Computed values

Rh2Sn3 intermetallic (P63/mmc), (11-20)-oriented surface, 4.2 Å thick film by r²SCAN+D3(BJ)-ATM → work function Φ 4.51 eV
Ga3NP2 (Imm2), (010)-oriented surface, 21.9 Å thick film by r²SCAN+rVV10 → electron affinity 4.81 eV